Al1 Mo3 (Pm-3n), anti-site disordering, LRO parameter 0.89, ordered = 1, random = 0 / r²SCAN on PBEsol geometries / rough share of the projected density of states at the Fermi level (on Al) 1 % / rough share of the projected density of states at the Fermi level (on Mo) 99 %
ZnInGaO4 (R3m), Ge on Zn's site, with the pure elements as reservoirs / r²SCAN with HSE06 band edges (remark: not checked against measurements) / formation energy with Fermi level in mid gap -1.94 eV / most stable charge with Fermi level in mid gap 2 e
nickel monosilicide (Pnma), freestanding 0.84 nm thick membrane with (001) surface orientation, made, 12-atomic-layer slab, both surfaces Si-terminated, unrelaxed spacing of 0.59 Å to the subsurface Ni layer, ordered F adlayer (5.9 atoms/nm²) on the top surface, T = 300 K, transport along [100] / PBEsol on rescaled r²SCAN geometries (remark: not checked against measurements) / ballistic conductance per width 4.45 G₀/nm / ballistic conductance per cross-sectional area 0.414 ×10¹⁵ S/m² / ratio to the bulk's ballistic conductance per area 0.632 / ratio to the bulk's conductivity (at the same constant relaxation time) 0.300
gas-phase ion-pair formation e⁻ + C3H8 → iPr⁺ + H⁻ + e⁻, parent molecule: propane / ωB97M-V//ωB97X-D3(BJ) (remark: not checked against measurements) / thermochemical threshold energy at 0 K 10.61 eV
gaseous ZrHF⁺, doublet, cation of: fluorohydridozirconium / ωB97X-D3(BJ) / Zr-H distance 1.802 Å / Zr-F distance 1.835 Å / F-Zr-H angle 111 degrees
the gas-phase dissociative electron attachment e⁻ + ZnCl2(OH2) → ZnCl(OH2)⁻ (as loosely held pieces) + Cl / PBE0-D3(BJ)//ωB97X-D3(BJ) (remark: not checked against measurements) / thermochemical threshold energy at 0 K 2.33 eV
amorphous In-Zn mixed oxide with a molar In-to-Zn ratio of 1:1, O atom (neighbours Zn at 1.91 Å (which has 4 O), Zn at 1.93 Å (3 O), In at 2.19 Å (5 O), In at 2.41 Å (6 O); 3.43 Å from the defect) at an O vacancy (charge +2; the missing O was bonded to 2 In and 1 Zn; nearest metals In at 2.0 Å, In at 2.1 Å, Zn at 2.8 Å, Zn at 3.3 Å and Zn at 3.5 Å) / LAK with a full core hole on r²SCAN geometries (remark: such values missed their lab check; a learned potential made the glass) / shift of the onset of the O K-edge absorption (relative to the same atom without the defect) 0.21 eV / shift of the centroid of the O K-edge absorption (relative to the same atom without the defect) 0.26 eV
a-SiO2 with a surface OH coverage of 4.1 per nm², MoOF4 adsorbed on a full inhibitor layer of (dimethylamino)trimethylsilane (bound by SiMe3(NMe2) + H* → SiC3H9* + C2H7N; 2.8 per nm²), less one molecule per cell,, cell footprint 1.45 nm², gas pressure set to 10 Pa / transition-state theory on optB88-vdW//r²SCAN+rVV10 (remark: not checked against measurements; one patch of a glass that a learned potential made; the slab has a lower form; with estimated vibrations) / log10 of the equilibrium fractional coverage by the intact molecule, ignoring reactions (400 °C) -7.0
one Sn solute atom at a top-plane substitutional site of the Ir(211) stepped surface / BEEF-vdW on rescaled rev-vdW-DF2 geometries (remark: the same calculation in rev-vdW-DF2 missed its lab check on pure metals) / substitution energy (Sn taken from solid α-Sn, Ir returned to solid Ir) -2.21 eV / segregation energy (from the like site 4.6 Å deep, negative if this site is favored) -2.96 eV
SiBr3* dissociation to SiBr2* + Br* over the hexagonal MoSi2(10-11) surface with Si termination / harmonic transition-state theory on r²SCAN+rVV10//rev-vdW-DF2 (remark: the same calculation in rev-vdW-DF2 missed its lab check on barriers; the surface itself rearranges) / log10 of the forward rate constant in s⁻¹ (200 °C) 11.1 / log10 of the forward rate constant in s⁻¹ (300 °C) 11.4 / log10 of the forward rate constant in s⁻¹ (400 °C) 11.7 / log10 of the backward rate constant in s⁻¹ (300 °C, per site at unit coverages) 2.8
isolated neutral Cs–Pt atom pair, pair energy minus the sum of the isolated-atom energies, lowest state found / scalar-relativistic MP2 (remark: not checked against measurements) / interaction energy (0.45 Å apart) 6290.2 eV / interaction energy (0.5 Å apart) 4552.7 eV / interaction energy (0.6 Å apart) 2545.5 eV / interaction energy (0.7 Å apart) 1471.6 eV / interaction energy (1 Å apart) 347.7 eV / interaction energy (1.1 Å apart) 219.0 eV
amorphous HfO2 with 6.7 OH per nm², reaction O-H* + Hf(MeCp)2Me(OMe) → O-Hf(MeCp)2(OMe)* + CH4 (Hf(MeCp)2Me(OMe) = methoxo(methyl)bis(methylcyclopentadienyl)hafnium) at a full inhibitor layer of bis(dimethylamino)dimethylsilane (bound by SiMe2(NMe2)2 + H* → SiC4H12N* + C2H7N; 1.7 per nm²), 1.19 nm² cell / r²SCAN+rVV10 (remark: a surface atom is drawn up, over an unknown barrier; an unconfirmed saddle; one patch of a glass that a learned potential made) / reacting H-C distance at the transition state 1.44 Å / reacting Hf-O distance at the transition state 2.33 Å / reacting O-H distance at the transition state 1.18 Å / reacting Hf-C distance at the transition state 2.47 Å
non-polar orthorhombic (Pbcn) Hf0.5Zr0.5O2 with Y on 3.12% of the cation sites and Ta on 3.12% of the cation sites, stress-free, one quasi-random Hf15Zr15YTaO64 cell / DFT (r2SCAN) (remark: not checked against measurements) / energy relative to the polar Pca21 phase 40.4 meV per formula unit
P substituting for Al at the coincidence interface of Al3Sc(111) with Ti(0001), one solute atom per 0.87 nm², matched at 1:4 surface cells, rotated by 0°, Ti strained by -1.6% and -1.6% / RPBE (remark: the same calculation in r2SCAN missed its lab check; an idealized interface, with no sites tried inside the Ti; a lower structure may exist; a lower, rearranged form isn't counted; the conductor would break within itself first) / Rice-Wang change in the work of separation per solute atom (negative if embrittling) (solute on the Ti fracture surface) -0.41 eV
wet-etch step in which HF and H3O⁺ in water jointly break the Si-O bond of the SiO2 cluster model Si(OSiH3)2(OH)-OH, extra explicit H2O: 3, etchant: 1 mol/L, preassociated, mechanism: associative / LC-ωPBE-D3(BJ)/SMD//B3LYP-D4 (remark: this method missed its lab check; the change with temperature is unreliable) / log10 of the Eyring rate per bond in s⁻¹ (80 °C, 1 mol/L of preassociated etchant) -0.2
gaseous Ge2H4⁺, doublet, cation of: digermene / ωB97X-D3(BJ) / Ge-H bond length 1.515 Å / Ge-Ge distance 2.298 Å
amorphous In-Zn mixed oxide with a molar In-to-Zn ratio of 1:2, In atom (bonded to 5 O; 3.84 Å from the defect) at an O vacancy holding one H (charge +1; as H on metal; the missing O was bonded to 3 In and 1 Zn; nearest metals Zn at 2.1 Å, In at 2.1 Å, In at 2.6 Å, In at 3.1 Å and In at 3.2 Å) / DFT (r2SCAN) (remark: not checked against measurements; a learned potential made the glass; without the cell's charged background, about 0.2 eV higher per unit of positive charge; with the core hole its sign may differ) / initial-state In 1s binding-energy shift (relative to its element's mean in the defect-free film) 0.24 eV / initial-state In 1s binding-energy shift (relative to the same atom without the defect) 0.12 eV
an O vacancy with added NH near the interface of amorphous Al2O3 on amorphous InGaZnO4, 2.0 Å into the amorphous Al2O3 from interface 1 / hybrid DFT (HSE06) (remark: one site in one model; a lower structure may be missing; includes a wider rearrangement of the stack; not checked against measurements) / passivation reaction energy (negative if exothermic) exchanging atoms with N2 molecules and H2 molecules (Fermi level at mid-gap of amorphous InGaZnO4) 0.59 eV / passivation reaction energy (negative if exothermic) from NH3, releasing H2 (Fermi level at mid-gap of amorphous InGaZnO4) 1.71 eV
Ge–Si bond cleavage in Ge(SiH3)2F-SiH3 (a cluster model of SiGe) by F⁻ in aqueous solution, direct reaction in 1 M etchant without forming an adduct, 3 extra explicit solvent waters / r²SCAN-D4/SMD//B3LYP-D4 (remark: this method missed its lab check; the change with temperature is unreliable; ωB97M-V's barriers for Ge and SiGe are far above those from measured etch rates) / log10 of the Eyring rate per bond in s⁻¹ (80 °C, 1 mol/L of etchant) -8.8
Mg adatom on free-standing monovacancy graphene (one C atom missing), in its adsorbed configuration / r²SCAN+rVV10 / Bader charge of Mg 1.40 e / Hirshfeld moment of Mg 0.02 μB / net spin moment 2 μB / shortest Mg-C distance 2.11 Å
gas-phase reaction Ni(tfac)2 → Ni(tfac) + tfac, tfac: trifluoroacetylacetonato / a collision-limit estimate on CCSD(T)//PBE0-D3(BJ) (remark: not checked against measurements; a ground state's spin is unsure) / log10 of an upper bound on the high-pressure rate constant in s⁻¹ (200 °C) -20.3 / log10 of an upper bound on the high-pressure rate constant in s⁻¹ (300 °C) -12.9 / log10 of an upper bound on the high-pressure rate constant in s⁻¹ (400 °C) -7.7
reaction Ru(CH3NC(CH3)NCH2)(Me-amd)* → Ru(Me-amd)* + CH3NC(CH3)NCH2* on Ru(0001), Me-amd: N,N'-dimethylacetamidinate / optB88-vdW//rev-vdW-DF2 (remark: the same calculation in rev-vdW-DF2 missed its lab check) / activation barrier from the adsorbed reactant 0.79 eV
gas-phase reaction Al(C2H5)2I → AlH(C2H5)I + C2H4 / rev-vdW-DF2//PBE0-D3(BJ) (remark: the same calculation in ωB97M-V missed its lab check) / reaction enthalpy at 298 K 118.0 kJ/mol
gaseous RhCl, name: rhodium monochloride / PBE0-D3(BJ)//ωB97X-D3(BJ) (remark: the singlet is spin-contaminated, so the true gap is probably about twice this) / electronic energy of the singlet relative to the triplet 0.29 eV
an isolated pair of neutral Sn and Sb atoms, lowest electronic state found, classical scattering by the repulsive part of the potential, by centre-of-mass energy / scalar-relativistic Hartree-Fock (remark: not checked against measurements) / momentum-transfer cross section (at 100 eV) 5.62 Å² / momentum-transfer cross section (at 300 eV) 3.67 Å² / momentum-transfer cross section (at 1000 eV) 2.09 Å² / momentum-transfer cross section (at 3000 eV) 1.12 Å²
β-Si3N4(0001) with 6.0 NH2/nm² and 6.0 NH/nm², band of the antisymmetric C-H stretch of CH3 bonded to N (the 3rd highest in wavenumber of 3 such; 4 modes per cell) at the reacting site after the step N-H* + HfCp(NMe2)3 → N-Hf(C5H5)(NMe2)2* + HNMe2, computational cell 1.5 nm² in area / DFT (PBEsol) (remark: the product may have lower forms) / mean length of the stretching bonds 1.113 Å
amorphous In-Zn mixed oxide with a molar In-to-Zn ratio of 1:3, O atom (bonded to 2 In and 2 Zn at 1.94 to 2.15 Å), defect-free quenched configuration #4 / HSE06 on r²SCAN geometries (remark: such values missed their lab check; a learned potential made the glass; the sign means little, as η is near 1) / quadrupole coupling C_Q of ¹⁷O 2.07 MHz
cassiterite (stannic oxide), Mo on the Sn site (MoSn), charge state +2, free-carrier scattering neglected, defect concentration 1 × 10²⁰ cm⁻³ / r²SCAN + T-matrix and Boltzmann transport (remark: this method missed its lab check on dopants that give free carriers; the defect's scattering is probably a little low; the change in the bonds probably reaches beyond the atoms calculated) / lattice thermal conductivity at 300 K (perpendicular to c) 29.7 W/(m K) / lattice thermal conductivity at 300 K (along c) 42.6 W/(m K)
CdF⁻ + F dissociation channel of electron attachment to an isolated CdF2 molecule / PBE0-D3(BJ)//ωB97X-D3(BJ) (remark: not checked against measurements) / thermochemical threshold energy at 0 K 2.23 eV
Ni adatom on a free-standing 1H-WSe2 monolayer with a nearest-neighbour Se divacancy in the top layer / HSE06+rVV10 on r²SCAN+rVV10 geometries (remark: not checked against measurements) / barrier to pass through the sheet from where it lands (from above) 3.24 eV / barrier to pass through the sheet from where it lands (from below) 1.46 eV
clean (110) surface of molybdenum, MoCl5 adsorbed on a full inhibitor layer of 1,3-dimethylimidazol-2-ylidene (bound by IMe → C5H7N2* + ½ H2; 2.6 per nm²), cell footprint 1.54 nm², gas pressure set to 10 Pa / transition-state theory on rev-vdW-DF2//r²SCAN+rVV10 (remark: not checked against measurements; with estimated vibrations) / log10 of the equilibrium fractional coverage by the intact molecule, ignoring reactions (400 °C) 0.0
B-Nb2O5 (C2/c), Ru on Nb's site / hybrid DFT (HSE06) (remark: a further charge may be stable) / highest stable charge 3 e / lowest stable charge -3 e